First-principles data

Calculations on the (100) surface of GaAl4N2P3 (I-4m2) (3.6 Å film) with HISS yield a computed band gap of 2.5 eV.
Calculations on Y2Zr2O7 (C2/m) with HSE12 yield a computed band gap of 6.5 eV.
With HSE06+D3, we obtain for HfS2Cl2 (C2/m) a computed band gap of 2.6 eV.
With DFT-HSE06, we obtain for Sc2SbS (R-3m) a computed band gap of 0.0 eV.
Calculations on a film with its surfaces parallel to the (110) planes of Au8Sb (about 13 Å thick, with Cu for the outermost Au) with EV93 yield a computed band gap of 0.0 eV.
With DFT-HSE06, we obtain for a (100)-oriented Zn2In3 surface (P4/mbm) (7.2 Å film) a computed band gap of 0.0 eV.
With DFT-HSE06, we obtain for SrCa3Y2O6 (Cm) a computed band gap of 0.0 eV.
Calculations on a (100)-oriented Ti2Ru surface (I4/mmm) (4.6 Å film) with DFT-r2SCAN yield a computed band gap of 0.0 eV.